DFT results

1. ZnGa2S4 in P-42m, tetragonal: AM05 lowest ω_opt(Γ) (< 0 if imaginary) 100.2 cm^-1
2. RbBeSb in P-6m2, hexagonal: PET-OMAD-S (machine-learned potential) lowest ω_opt(Γ) (< 0 if imaginary) 70.95 cm^-1